DFT results

the gas-phase dissociative ionization e⁻ + Mo(CO)(NH3) → Mo(CO)⁺ + NH3 + 2 e⁻ by B2GP-PLYP-D3(BJ)//ωB97X-D3(BJ) (remark: not checked against measurements) → E$_{th}$ (thermochemical, 0 K) 7.38 eV